With RPBE//rev-vdW-DF2, we obtain for breakdown of Si(CH₃)₂(OH) already adsorbed on molybdenum (110) into Si(CH₃)₂* and OH* (remark: not checked against measurements) a ΔE_rxn (species adsorbed separately) of -0.09 eV.
Calculations on the reaction O-Zr(NMe2)3* → O-ZrH(NMe2)2* + MeN=CH2 (β-hydride elimination; following O-H* + Zr(NMe2)4 → O-Zr(NMe2)3* + HNMe2; the grafted Zr is bonded to one O and one OH of the surface) on hydroxylated α-cristobalite SiO₂(101) with 4.9 single silanols per nm² (1.63 nm² surface cell) with RPBE//r²SCAN+rVV10 (remark: not checked against measurements) yield an overall reaction energy, products separated of 1.63 eV, a reaction energy to the separated products at the best site found of 1.42 eV, an energy of reaction to the adsorbed products (desorption not included) of 1.39 eV and a desorption energy E_des (gaseous product) of 0.23 eV.
Calculations on the elementary step BH₂N(C(CH₃)(NCH₃))(CH₃)* → BH₂* + Me-amd* on the (0001) surface of ruthenium (Me-amd: N,N'-dimethylacetamidinate) with rev-vdW-DF2 (remark: not checked against measurements) yield a ΔE_rxn (species adsorbed separately) of 0.61 eV.
With optB88-vdW//rev-vdW-DF2, we obtain for the reaction BHF* → BF* + H* on Rh(211) (remark: not checked against measurements) a ΔE_rxn (species adsorbed separately) of -1.34 eV.
Calculations on CH₃CH₂CHC(a) → CH₃CHCHC(a) + H(a) on the Ir(211) facet with optB88-vdW//rev-vdW-DF2 (remark: not checked against measurements) yield a ΔE_rxn (species adsorbed separately) of -0.47 eV.